[PBE+rVV10L] YSc2N3 (space group C2/c) (remark: doubtful: it includes the strain energy of another functional's geometry): ΔHf = -1.89 eV/atom
[PBEsol] ordered Si0.5Ge0.5 (space group P2_1/m, no. 11), under biaxial strain of -1% in the (001) plane: a-axis length = 5.478 Å, b lattice parameter = 3.884 Å, c = 7.888 Å, ρ = 3.986 g/cc, average nearest-neighbor distance = 2.365 Å, shortest bond length from Si to its first coordination sphere = 2.345 Å
[PET-MAD-S 1.6 (machine-learned potential)] ordered Sr0.5Ca0.5Pt5 (space group P6/mmm, no. 191): elastic modulus C44 = 74.23 GPa, ν_VRH = 0.304, isotropic aggregate VP = 4.131 km s⁻¹, aggregate shear-wave velocity VS = 2.192 km s⁻¹, θD^el = 276.2 K
[PBEsol] ZrSiC2 (space group R3m, no. 160), +0.8% [0001] uniaxial strain: orientationally averaged effective hole mass (harmonic average) = 0.773 m_e, strain energy = 0.799 meV/atom, σ (uniaxial, tension positive) = 2.494 GPa
[rigid-ion Morse (force field)] ZrGeSi2O8 (space group I-4, no. 82), under biaxial strain of +1.5% in the (001) plane: mean atomic volume = 10.0 Å³ per atom
[r2SCAN] ordered Mg0.375Zn0.25Cd0.375S (space group Pm, no. 6): ΔHf = -1.15 eV/atom
[MACE-MPA-0 (machine-learned potential)] ordered SrHf0.5Zr0.5O3 (space group P4/mmm, no. 123): GH = 93.39 GPa, VRH Young's modulus = 234.5 GPa, elastic modulus C11 = 324.2 GPa, elastic modulus C12 = 77.34 GPa, elastic modulus C13 = 77.39 GPa, elastic modulus C33 = 324.3 GPa
[r2SCAN+rVV10] Pb2BiTaO6 (space group Amm2, no. 38): conduction-band effective mass = 0.57 m_e
[PBEsol] InNbC2 (space group P6_3mc, no. 186): ρ = 6.387 g/cc, average nearest-neighbor distance = 2.050 Å, a-axis length = 3.562 Å, c = 10.96 Å, mean Nb-site bond distance (CN = 4) = 2.073 Å
[LAK] HfTiVN3 (space group C2/c) (remark: doubtful: it includes the strain energy of another functional's geometry): ΔHf = -1.63 eV/atom
[PET-OMAD-S (machine-learned potential)] ordered Ge0.25Si0.75C (space group P3m1, no. 156): mean atomic volume = 10.7 Å³ per atom
[PBE] SbTe4 (space group P4/mcc, no. 124): lowest zone-center optical phonon frequency (negative if imaginary) = -27.39 cm-1